[r2SCAN+rVV10] short-circuited TiN(111)/Pca2_1-Hf0.5Zr0.5O2(001)/TiN(111) heterostructure with each electrode terminated by its Ti plane, 8 cation planes thick, ordered alloy, rock-salt TiN strained to fit the film, abrupt single-domain model, polarization counted from cubic fluorite, with 1/2 F added for each outermost cation at its top interface, polarized away from the top interface, at the interface that the polarization points away from (remark: not checked against measurements): greatest out-of-plane protrusion of the film's O atoms past its interfacial cation layer = 1.74 Å
[r2SCAN+rVV10] ferroelectric Pca2_1 Hf0.5Zr0.5O2(001) film sandwiched between Mo(110) electrodes under short-circuit conditions, 8 cation planes thick, ordered alloy, bcc Mo strained to fit the film, abrupt single-domain model, polarization counted from cubic fluorite, with 1/2 N added for each outermost cation at its top interface, polarized away from the top interface, at the interface that the polarization points away from (remark: not checked against measurements): greatest out-of-plane protrusion of the film's O atoms past its interfacial cation layer = 1.78 Å
[r2SCAN+rVV10] wurtzite Al0.67Sc0.33N(0001) capacitor with short-circuited Pt(111) electrodes, 8 cation planes thick, ordered alloy with zigzag chains of the rarer cation, fcc Pt strained to fit the film, abrupt single-domain model, with 1/3 N removed and 1/3 O added for each outermost cation at its top interface, polarized away from the top interface, at the interface that the polarization points away from (remark: not checked against measurements): greatest out-of-plane protrusion of the film's O atoms past its interfacial cation layer = -0.07 Å
[r2SCAN+rVV10] a shorted capacitor of polar (Pca21) Hf0.5Zr0.5O2 (001) between W(110) electrodes, 8 cation planes thick, ordered alloy, bcc W strained to fit the film, abrupt single-domain model, polarization counted from cubic fluorite, with 1/2 O removed and 1/2 N added for each outermost cation at its top interface, polarized away from the top interface, at the interface that the polarization points away from (remark: not checked against measurements): greatest out-of-plane protrusion of the film's O atoms past its interfacial cation layer = 1.57 Å